Calculated properties

With DFT (PBEsol), we obtain for Al3As4P2Sb3 (Cm) (remark: doubtful: the gap is so narrow that the bands may be inverted) a directionally averaged hole effective mass (harmonic mean) of 0.176 m_e.
Calculations on an atomically thin sheet of MoSeTe3W (C2/m) (1 layer) with rev-vdW-DF2 (remark: doubtful) yield a directionally averaged hole effective mass (harmonic mean) of 0.574 m_e.
With PBE+D3(BJ), we obtain for an atomically thin sheet of 3R-molybdenum disulfide (R3m) (1 layer) a directionally averaged hole effective mass (harmonic mean) of 0.579 m_e.
With rev-vdW-DF2, we obtain for Ba4Hf3S12Zr (P-1) (remark: doubtful) a directionally averaged hole effective mass (harmonic mean) of 3.437 m_e.